Calculated properties

HSE06 predicts that silicon on the lanthanum site paired with a native oxygen interstitial in hexagonal La2O3 (space group P-3m1, no. 164) (remark: shallow levels aren't counted) has a most positive stable net charge of 3 e.
HSE06 gives a vacancy of N next to interstitial H in wurtzite GaN (space group P63mc) (remark: the atom fills the vacancy; shallow levels aren't counted) a most positive stable net charge of 2 e.
HSE06 gives scandium on the zirconium site paired with an oxygen vacancy defect in monoclinic ZrO2 (space group P21/c, no. 14) (remark: shallow levels aren't counted) a most positive stable net charge of 2 e and a q_min (most negative stable charge) of -1 e.
HSE06 gives tantalum on the hafnium site paired with hydrogen at an interstitial site in monoclinic HfO2 (space group P21/c, no. 14) (remark: shallow levels aren't counted) a most positive stable net charge of 2 e and a q_min (most negative stable charge) of -2 e.
HSE06 gives hafnium on the silicon site paired with sodium at an interstitial site in alpha-quartz SiO2 (space group P3221, no. 154) (remark: shallow levels aren't counted) a most positive stable net charge of 1 e.
HSE06 gives antimony on the germanium site paired with an oxygen vacancy defect in tetragonal GeO2 (remark: shallow levels aren't counted) a most positive stable net charge of 3 e and a q_min (most negative stable charge) of 1 e.
HSE06 predicts that As on Ga's site next to B on Ga's site in zinc-blende GaAs (space group F-43m) (remark: shallow levels aren't counted) has a most positive stable net charge of 2 e and a q_min (most negative stable charge) of 0 e.
HSE06 predicts that a silicon-on-hafnium antisite defect in hafnon (HfSiO4) (remark: the host may rearrange around Si_Hf(+2); shallow levels aren't counted) has a most positive stable net charge of 2 e.
HSE06 predicts that hafnium on the aluminum site in alpha-Al2O3 (space group R-3c, no. 167) (remark: shallow levels aren't counted) has a most positive stable net charge of 1 e.
HSE06 predicts that P on Si's site next to interstitial C in diamond cubic Si (space group Fd-3m) (remark: shallow levels aren't counted) has a most positive stable net charge of 1 e and a q_min (most negative stable charge) of -1 e.
HSE06 predicts that nitrogen on the phosphorus site paired with an indium vacancy defect in cubic InP (space group F-43m, no. 216) (remark: N_P–v_In(+3) can rearrange into a lower defect; the host may rearrange around N_P–v_In(+3); N_P–v_In can rearrange into a lower defect; shallow levels aren't counted) has a most positive stable net charge of 3 e.
HSE06 predicts that indium on the tin site paired with indium on the tin site in rutile SnO2 (space group P42/mnm, no. 136) (remark: shallow levels aren't counted) has a most positive stable net charge of 1 e and a q_min (most negative stable charge) of -2 e.
HSE06 gives nitrogen on the oxygen site paired with an oxygen vacancy defect in wurtzite ZnO (remark: shallow levels aren't counted) a most positive stable net charge of 2 e and a q_min (most negative stable charge) of -1 e.
HSE06 gives chlorine on the carbon site paired with nitrogen at an interstitial site in 4H-SiC (remark: Cl_C–N_i(+2) is lower with its parts further apart; shallow levels aren't counted) a most positive stable net charge of 2 e.
HSE06 predicts that Ge on Al's site next to Li on Al's site in wurtzite AlN (space group P63mc) (remark: shallow levels aren't counted) has a most positive stable net charge of 1 e and a q_min (most negative stable charge) of -1 e.
HSE06 predicts that titanium on the magnesium site paired with hydrogen at an interstitial site in B1 MgO (remark: shallow levels aren't counted) has a most positive stable net charge of 3 e and a q_min (most negative stable charge) of -1 e.